Calculated properties

We ran HISS on oxygen vacancy with incorporated sulfur near the interface between amorphous SiO$_2$ and the amorphous InGaZnO$_4$ beneath it (distance from interface 1 into the amorphous InGaZnO$_4$: 1.3 Å) (remark: one site in one model; includes a wider rearrangement of the stack; the same calculation in HSE06 missed its lab check) and found that its defect level (+4/+2) above E$_V$ of a-InGaZnO$_4$ is 2.10 eV and its defect level (+2/0) above E$_V$ of a-InGaZnO$_4$ is 2.20 eV.

When oxygen vacancy with incorporated nitrogen near the interface between amorphous Al$_2$O$_3$ and the amorphous InGaZnO$_4$ beneath it (distance from interface 1 into the amorphous InGaZnO$_4$: 0.2 Å) is calculated with TASK (remark: one site in one model; a metastable level in HSE06; the glass itself may hold the carrier; the same calculation in HSE06 missed its lab check), the defect level (+1/0) above E$_V$ of a-InGaZnO$_4$ is 0.92 eV.